Sr2Ir5Ga4 (Fmmm) by r2SCAN => reflectivity (450 nm) 46 %, reflectivity (550 nm) 50 %, reflectivity (633 nm) 57 %, reflectivity (650 nm) 59 %
Zn₄Au₂Ni₃ (C2/m, #12) by r2SCAN => reflectivity (450 nm) 47 %, reflectivity (550 nm) 52 %, reflectivity (633 nm) 59 %, reflectivity (650 nm) 60 %
Ba2Sr2PdAu2 (C2/m) by r2SCAN => reflectivity (450 nm) 26 %, reflectivity (550 nm) 50 %, reflectivity (633 nm) 52 %, reflectivity (650 nm) 52 %
Zn₃MgBa (P4₂/mmc, #131) by r2SCAN => reflectivity (450 nm) 62 %, reflectivity (550 nm) 62 %, reflectivity (633 nm) 59 %, reflectivity (650 nm) 59 %
AlPd₉Ta₂ (P4/mmm, #123) by r2SCAN => reflectivity (450 nm) 61 %, reflectivity (550 nm) 64 %, reflectivity (633 nm) 60 %, reflectivity (650 nm) 60 %
Ru₂NbHf (P4/mmm, #123) by r2SCAN => reflectivity (450 nm) 55 %, reflectivity (550 nm) 54 %, reflectivity (633 nm) 52 %, reflectivity (650 nm) 51 %
ZnNi₂Fe (Pmmm, #47) by r2SCAN => reflectivity (450 nm) 59 %, reflectivity (550 nm) 56 %, reflectivity (633 nm) 59 %, reflectivity (650 nm) 60 %
AlZn₆CuSr₂ (R3̄m, #166) by r2SCAN => reflectivity (450 nm) 62 %, reflectivity (550 nm) 65 %, reflectivity (633 nm) 64 %, reflectivity (650 nm) 64 %
Y2Pd4AlSn (P-3m1) by r2SCAN => reflectivity (450 nm) 34 %, reflectivity (550 nm) 34 %, reflectivity (633 nm) 67 %, reflectivity (650 nm) 69 %
GaCo₂Nb₂ (Immm, #71) by r2SCAN => reflectivity (450 nm) 55 %, reflectivity (550 nm) 56 %, reflectivity (633 nm) 55 %, reflectivity (650 nm) 55 %
Y₄PI₅ (C2/m, #12) by r²SCAN+rVV10 => reflectivity (450 nm) 17 %, reflectivity (550 nm) 33 %, reflectivity (633 nm) 31 %, reflectivity (650 nm) 32 %
Al₅Rh₂Ac (Immm, #71) by r2SCAN => reflectivity (450 nm) 48 %, reflectivity (550 nm) 50 %, reflectivity (633 nm) 54 %, reflectivity (650 nm) 57 %
Au₈Mg₂Sc (C2/m, #12) by r2SCAN => reflectivity (450 nm) 55 %, reflectivity (550 nm) 64 %, reflectivity (633 nm) 69 %, reflectivity (650 nm) 69 %
Ga₃Au₄ScCa₂ (P4̄m2, #115) by r2SCAN => reflectivity (450 nm) 60 %, reflectivity (550 nm) 60 %, reflectivity (633 nm) 62 %, reflectivity (650 nm) 62 %
ThPt (Cmcm) by r2SCAN => reflectivity (450 nm) 37 %, reflectivity (550 nm) 50 %, reflectivity (633 nm) 55 %, reflectivity (650 nm) 56 %
YTiP2 (R-3m) by r2SCAN => reflectivity (450 nm) 43 %, reflectivity (550 nm) 39 %, reflectivity (633 nm) 40 %, reflectivity (650 nm) 40 %